Simulation summary

Calculations on an O atom (bonded to 1 In, 2 Ga and 1 Zn; 2.88 Å from the defect) at interstitial H (charge -1; as a hydroxyl; nearest metals Ga at 2.2 Å, Ga at 2.3 Å, Ga at 2.6 Å, Zn at 2.7 Å and Ga at 2.8 Å) in amorphous InGaZnO4 generated with a cooling rate of 270 K/ps with DFT-r2SCAN (remark: such values missed their lab check; a learned potential made the glass; metals trap two of the electrons, and in HSE06 such forms are almost never as stable as charge +1; includes a lasting rearrangement of the glass) yield a C_Q (e²qQ/h) of ¹⁷O of -3.44 MHz and a ηQ of 0.67.